Crystal	Symmetry	Case	Theory	Computed bandgap energy [eV]	experiment
Mn5C2	No. 15	-	r²SCAN	0.00	-
Nb2CrFe3	No. 194	ε_[0001] = +2.4%, uniaxial	PBEsol+DMFT	0.00	-
WPd2Ni2	C2/m	-	GGA-PBEsol	0.00	-
Mg6Rh4ZnCdSi4	No. 8	-	r²SCAN	0.00	-
cubic Y2O3	-	-	rMS-RPBEl	4.58	band gap = 5.6 eV (approximate)
KRb5Ag2Br4	C2/m	-1.5% uniaxial strain along [100]	HSE	2.29	-
Hf4SnS9Se	P3m1	at 8 GPa	r2SCAN+D3(BJ)	0.55	-
PbZrP2O8	No. 12	using the BaZrP2O8 cell parameters	r2SCAN0	6.72	-
FeCo3Si2	No. 12	C2/m ordering, 47% unlike pairs	HSE	0.00	-
HfZrSeO5	No. 6	-	r2SCAN50	4.58	-
CuPTe3	No. 136	biaxial ε∥ = -1.5%, (001) plane	HSE	0.00	-
LaAgSeSO8	No. 156	-	TPSSh	3.79	-